First-principles data

rev-vdW-DF2 gives substitutional I at the Ir site 2.3 Å below the Al/Ir-terminated IrAl(110) surface (remark: this method missed its lab check on pure metals) an energy to replace one iridium atom with iodine, referred to gaseous HI less half a molecule of H2 and to solid iridium of 5.19 eV and an E_segr from a like site at 4.4 Å depth to this site (negative if exothermic) of -1.51 eV.
rev-vdW-DF2 gives W in place of one Si atom in the top plane of the Mo/Si-terminated tetragonal MoSi2(110) surface (remark: this method missed its lab check on pure metals) a ΔE_sub (W from W(s), Si to Si(s)) of 1.06 eV and an E_segr from a like site at 4.5 Å depth to this site (negative if exothermic) of -2.12 eV.
r2SCAN+rVV10 on rescaled rev-vdW-DF2 geometries gives N in place of one Cu atom 1.8 Å below the Cu(100) surface (N relaxes off the site) (remark: the same calculation in rev-vdW-DF2 missed its lab check on pure metals) a substitution energy of N for Cu (N referenced to gas-phase NH3 minus 3/2 H2, Cu to solid Cu) of 2.11 eV and an E_segr from a like site at 5.4 Å depth to this site (negative if exothermic) of -1.60 eV.
BEEF-vdW on rescaled rev-vdW-DF2 geometries predicts that Zn in place of one Sc atom 4.9 Å below the Al/Sc-terminated Al3Sc(111) surface (remark: the same calculation in rev-vdW-DF2 missed its lab check on pure metals) has a ΔE_sub (Zn from Zn(s), Sc to Sc(s)) of 2.73 eV.